Calculations on B2H6 on unpassivated, bare Ru(0001) (coverage 0.99 per nm², reacted: split into B2H5 (on Ru) and H (on Ru), 2 B-H bonds opened) with r2SCAN+rVV10 yield a nonlocal dispersion term of the adsorption energy of -0.42 eV.
Calculations on Si2H6 on unpassivated, bare Ti(0001) (coverage 0.84 per nm², reacted: split into Si2H2 (on Ti) and 4 × H (on Ti), 4 Si-H bonds opened) with r2SCAN+rVV10 (remark: the slab's magnetism is unchecked; the slab's magnetism is probably much exaggerated) yield a nonlocal dispersion term of the adsorption energy of -0.42 eV.
With r2SCAN+rVV10, we obtain for adsorbed Cl2 on unpassivated Si(100) with a p(2×2) buckled-dimer reconstruction (coverage 0.85 per nm², reacted: split into 2 × Cl (on Si), 1 Cl-Cl bond opened) a nonlocal dispersion term of the adsorption energy of -0.16 eV.
With r2SCAN+rVV10, we obtain for SiH2Cl2 on unpassivated, bare Co(0001) (coverage 1.19 per nm², reacted: split into SiCl2 (on Co) and 2 × H (on Co), 2 Si-H bonds opened) a nonlocal dispersion term of the adsorption energy of -0.45 eV.
With r2SCAN+rVV10, we obtain for Si2H6 on unpassivated, bare Rh(111) (coverage 1.01 per nm², reacted: split into Si2H2 (on Rh) and 4 × H (on Rh), 4 Si-H bonds opened) a nonlocal dispersion term of the adsorption energy of -0.58 eV.
Calculations on HCl on the bare AlN(10-10) surface (coverage 1.08 per nm², reacted: split into Cl (on Al) and H (on N), 1 Cl-H bond opened) with r2SCAN+rVV10 yield a nonlocal dispersion term of the adsorption energy of -0.13 eV.
With r2SCAN+rVV10, we obtain for I2 on unpassivated, bare Cu(111) (coverage 1.14 per nm², reacted: split into 2 × I (on Cu), 1 I-I bond opened) a nonlocal dispersion term of the adsorption energy of -0.48 eV.
Calculations on Hf(NMe2)4 adsorbed on bare monoclinic WO3(001) (coverage 0.92 per nm², intact) with r2SCAN+rVV10 (remark: the gap nearly closes, so it's sensitive to the cell and method) yield a nonlocal dispersion term of the adsorption energy of -1.25 eV.